DFT results

compound, symmetry, case, method, theoretical Eg (direct) [eV]
Mg4CBr4, #139, at 6 GPa, HSE06@PBE, 2.143
SiAsCl, #46, -, GW (G0W0@PBE), 2.174
ordered RbTa0.5Nb0.5O3, #225, at 2.5 GPa, HSE06@PBE, 3.659
As2O5, Fdd2, +1.2% biaxial strain in the (100) plane, HSE06@PBE, 4.040